DFT results

According to r2SCAN meta-GGA, the sodium thorium neptunium nitride Na$_{2}$ThNpN$_{4}$ [P2/m] has a mean Bader basin volume V$_{Bader}$ of Na of 9.3 Å^3, a mean Bader basin volume V$_{Bader}$ of Th of 19.7 Å^3, a mean Bader basin volume V$_{Bader}$ of Np of 15.9 Å^3 and a mean Bader basin volume V$_{Bader}$ of N of 17.7 Å^3.
According to r2SCAN+rVV10, C$_{10}$H$_{8}$MnN$_{14}$ [P$\bar{1}$] has a mean Bader basin volume V$_{Bader}$ of Mn of 9.9 Å^3, a mean Bader basin volume V$_{Bader}$ of C of 10.7 Å^3, a mean Bader basin volume V$_{Bader}$ of N of 13.9 Å^3 and a mean Bader basin volume V$_{Bader}$ of H of 5.9 Å^3.
According to r2SCAN meta-GGA, CuZrNS [R$\bar{3}$m] has a mean Bader basin volume V$_{Bader}$ of Cu of 11.7 Å^3, a mean Bader basin volume V$_{Bader}$ of Zr of 11.5 Å^3, a mean Bader basin volume V$_{Bader}$ of N of 13.5 Å^3 and a mean Bader basin volume V$_{Bader}$ of S of 20.2 Å^3.
According to r2SCAN meta-GGA, Hf2ON2 [P1] has a mean Bader basin volume V$_{Bader}$ of Hf of 10.7 Å^3, a mean Bader basin volume V$_{Bader}$ of O of 13.0 Å^3 and a mean Bader basin volume V$_{Bader}$ of N of 14.5 Å^3.
At the r2SCAN meta-GGA level, the strontium nickel antimonide SrNi$_{2}$Sb$_{2}$ [I4/mmm] shows a mean Bader basin volume V$_{Bader}$ of Sr of 19.1 Å^3, a mean Bader basin volume V$_{Bader}$ of Ni of 15.9 Å^3 and a mean Bader basin volume V$_{Bader}$ of Sb of 27.7 Å^3.
At the r2SCAN meta-GGA level, the vanadium molybdenum boride VMoB [Pnma] shows a mean Bader basin volume V$_{Bader}$ of V of 9.2 Å^3, a mean Bader basin volume V$_{Bader}$ of Mo of 14.1 Å^3 and a mean Bader basin volume V$_{Bader}$ of B of 10.4 Å^3.
At the r2SCAN meta-GGA level, Mg$_{3}$ZrIn$_{4}$ intermetallic [I4/mmm] shows a mean Bader basin volume V$_{Bader}$ of Mg of 7.5 Å^3, a mean Bader basin volume V$_{Bader}$ of Zr of 20.9 Å^3 and a mean Bader basin volume V$_{Bader}$ of In of 33.2 Å^3.
According to r2SCAN+rVV10, C$_{8}$H$_{10}$MnN$_{12}$ [P$\bar{1}$] has a mean Bader basin volume V$_{Bader}$ of Mn of 10.3 Å^3, a mean Bader basin volume V$_{Bader}$ of C of 8.5 Å^3, a mean Bader basin volume V$_{Bader}$ of N of 14.4 Å^3 and a mean Bader basin volume V$_{Bader}$ of H of 5.0 Å^3.
At the r2SCAN meta-GGA level, the yttrium nickel copper germanide Y$_{2}$NiCu$_{3}$Ge$_{4}$ [P$\bar{4}$m2] shows a mean Bader basin volume V$_{Bader}$ of Y of 15.6 Å^3, a mean Bader basin volume V$_{Bader}$ of Ni of 14.6 Å^3, a mean Bader basin volume V$_{Bader}$ of Cu of 14.7 Å^3 and a mean Bader basin volume V$_{Bader}$ of Ge of 18.9 Å^3.
According to r2SCAN meta-GGA, KEu(SO$_{4}$)$_{2}$·H$_{2}$O [P2$_{1}$/c] has a mean Bader basin volume V$_{Bader}$ of K of 20.5 Å^3, a mean Bader basin volume V$_{Bader}$ of Eu of 14.8 Å^3, a mean Bader basin volume V$_{Bader}$ of H of 2.0 Å^3, a mean Bader basin volume V$_{Bader}$ of S of 3.4 Å^3 and a mean Bader basin volume V$_{Bader}$ of O of 15.9 Å^3.
According to r2SCAN+rVV10, Rb2Mg3SnAs4 [Cm] has a mean Bader basin volume V$_{Bader}$ of Rb of 29.2 Å^3, a mean Bader basin volume V$_{Bader}$ of Mg of 7.2 Å^3, a mean Bader basin volume V$_{Bader}$ of Sn of 25.7 Å^3 and a mean Bader basin volume V$_{Bader}$ of As of 44.1 Å^3.
According to r2SCAN+U, the lithium nickel oxide Li$_{6}$Ni$_{2}$O$_{7}$ [P$\bar{1}$] has a mean Bader basin volume V$_{Bader}$ of Li of 2.9 Å^3, a mean Bader basin volume V$_{Bader}$ of Ni of 6.7 Å^3 and a mean Bader basin volume V$_{Bader}$ of O of 13.5 Å^3.
According to r2SCAN meta-GGA, Ba$_{2}$ZnIn$_{2}$ intermetallic [C2/m] has a mean Bader basin volume V$_{Bader}$ of Ba of 32.2 Å^3, a mean Bader basin volume V$_{Bader}$ of Zn of 26.3 Å^3 and a mean Bader basin volume V$_{Bader}$ of In of 39.6 Å^3.
According to r2SCAN meta-GGA, MnGeO [Imm2] has a mean Bader basin volume V$_{Bader}$ of Mn of 10.6 Å^3, a mean Bader basin volume V$_{Bader}$ of Ge of 19.6 Å^3 and a mean Bader basin volume V$_{Bader}$ of O of 12.5 Å^3.
At the r2SCAN meta-GGA level, NdV$_{2}$O$_{6}$(IO$_{3}$) [Pbcm] shows a mean Bader basin volume V$_{Bader}$ of Nd of 16.0 Å^3, a mean Bader basin volume V$_{Bader}$ of V of 7.2 Å^3, a mean Bader basin volume V$_{Bader}$ of I of 15.0 Å^3 and a mean Bader basin volume V$_{Bader}$ of O of 15.3 Å^3.
According to r2SCAN+rVV10, the thallium lead chloride TlPb$_{2}$Cl$_{5}$ [P2$_{1}$/c] has a mean Bader basin volume V$_{Bader}$ of Tl of 29.7 Å^3, a mean Bader basin volume V$_{Bader}$ of Pb of 22.9 Å^3 and a mean Bader basin volume V$_{Bader}$ of Cl of 28.3 Å^3.
At the r2SCAN meta-GGA level, the cobalt rhodium germanide CoRhGe [P4/nmm] shows a mean Bader basin volume V$_{Bader}$ of Co of 10.8 Å^3, a mean Bader basin volume V$_{Bader}$ of Rh of 16.2 Å^3 and a mean Bader basin volume V$_{Bader}$ of Ge of 12.9 Å^3.
At the r2SCAN meta-GGA level, the cesium cobalt sulfide CsCo$_{2}$S$_{2}$ [I4/mmm] shows a mean Bader basin volume V$_{Bader}$ of Cs of 31.5 Å^3, a mean Bader basin volume V$_{Bader}$ of Co of 12.0 Å^3 and a mean Bader basin volume V$_{Bader}$ of S of 24.2 Å^3.
At the r2SCAN meta-GGA level, the molybdenum iridium silicide MoIr$_{2}$Si$_{3}$ [Pmc2$_{1}$] shows a mean Bader basin volume V$_{Bader}$ of Mo of 14.7 Å^3, a mean Bader basin volume V$_{Bader}$ of Ir of 19.7 Å^3 and a mean Bader basin volume V$_{Bader}$ of Si of 10.9 Å^3.
According to r2SCAN meta-GGA, HoPt2 [Fd-3m] has a mean Bader basin volume V$_{Bader}$ of Ho of 15.4 Å^3 and a mean Bader basin volume V$_{Bader}$ of Pt of 19.9 Å^3.
According to r2SCAN meta-GGA, the radium tantalum oxide Ra$_{3}$Ta$_{2}$O$_{8}$ [R$\bar{3}$m] has a mean Bader basin volume V$_{Bader}$ of Ra of 27.3 Å^3, a mean Bader basin volume V$_{Bader}$ of Ta of 11.7 Å^3 and a mean Bader basin volume V$_{Bader}$ of O of 17.0 Å^3.
According to r2SCAN meta-GGA, La4Co2Sn5 [C2/m] has a mean Bader basin volume V$_{Bader}$ of La of 25.2 Å^3, a mean Bader basin volume V$_{Bader}$ of Co of 16.9 Å^3 and a mean Bader basin volume V$_{Bader}$ of Sn of 32.1 Å^3.
According to r2SCAN+rVV10, the rubidium gold bromide RbAuBr$_{6}$ [P$\bar{1}$] has a mean Bader basin volume V$_{Bader}$ of Rb of 28.1 Å^3, a mean Bader basin volume V$_{Bader}$ of Au of 22.4 Å^3 and a mean Bader basin volume V$_{Bader}$ of Br of 34.8 Å^3.
According to r2SCAN meta-GGA, the cesium protactinium plutonium oxide Cs$_{2}$Pa$_{3}$PuO$_{12}$ [R$\bar{3}$m] has a mean Bader basin volume V$_{Bader}$ of Cs of 42.5 Å^3, a mean Bader basin volume V$_{Bader}$ of Pa of 15.9 Å^3, a mean Bader basin volume V$_{Bader}$ of Pu of 13.0 Å^3 and a mean Bader basin volume V$_{Bader}$ of O of 17.6 Å^3.
According to r2SCAN meta-GGA, PdPt2As [Cmcm] has a mean Bader basin volume V$_{Bader}$ of Pd of 15.9 Å^3, a mean Bader basin volume V$_{Bader}$ of Pt of 17.7 Å^3 and a mean Bader basin volume V$_{Bader}$ of As of 12.9 Å^3.
At the r2SCAN+rVV10 level, the gallium tin selenide GaSnSe [R$\bar{3}$m] shows a mean Bader basin volume V$_{Bader}$ of Ga of 18.7 Å^3, a mean Bader basin volume V$_{Bader}$ of Sn of 30.0 Å^3 and a mean Bader basin volume V$_{Bader}$ of Se of 35.7 Å^3.
At the r2SCAN meta-GGA level, the tantalum niobium oxide TaNbO$_{5}$ [P2$_{1}$/c] shows a mean Bader basin volume V$_{Bader}$ of Ta of 12.5 Å^3, a mean Bader basin volume V$_{Bader}$ of Nb of 9.0 Å^3 and a mean Bader basin volume V$_{Bader}$ of O of 18.1 Å^3.
At the r2SCAN+rVV10 level, the rubidium cerium protactinium selenide Rb$_{2}$Ce$_{2}$PaSe$_{6}$ [C2/m] shows a mean Bader basin volume V$_{Bader}$ of Rb of 29.8 Å^3, a mean Bader basin volume V$_{Bader}$ of Ce of 21.6 Å^3, a mean Bader basin volume V$_{Bader}$ of Pa of 21.6 Å^3 and a mean Bader basin volume V$_{Bader}$ of Se of 40.6 Å^3.
According to r2SCAN meta-GGA, MgPd$_{2}$Au$_{6}$ intermetallic [P4$_{2}$/mnm] has a mean Bader basin volume V$_{Bader}$ of Mg of 5.4 Å^3, a mean Bader basin volume V$_{Bader}$ of Pd of 16.8 Å^3 and a mean Bader basin volume V$_{Bader}$ of Au of 18.6 Å^3.
According to r2SCAN meta-GGA, the lanthanum iridium boride LaIr$_{2}$B$_{2}$ [Fddd] has a mean Bader basin volume V$_{Bader}$ of La of 20.1 Å^3, a mean Bader basin volume V$_{Bader}$ of Ir of 19.6 Å^3 and a mean Bader basin volume V$_{Bader}$ of B of 8.6 Å^3.
According to r2SCAN+rVV10, the radium strontium magnesium antimonide RaSrMgSb$_{2}$ [Cmc2$_{1}$] has a mean Bader basin volume V$_{Bader}$ of Ra of 36.6 Å^3, a mean Bader basin volume V$_{Bader}$ of Sr of 20.8 Å^3, a mean Bader basin volume V$_{Bader}$ of Mg of 8.5 Å^3 and a mean Bader basin volume V$_{Bader}$ of Sb of 58.2 Å^3.
According to r2SCAN+U, UCs2Cl2F4 [C2/m] has a mean Bader basin volume V$_{Bader}$ of Cs of 37.7 Å^3, a mean Bader basin volume V$_{Bader}$ of U of 18.2 Å^3, a mean Bader basin volume V$_{Bader}$ of Cl of 36.8 Å^3 and a mean Bader basin volume V$_{Bader}$ of F of 18.7 Å^3.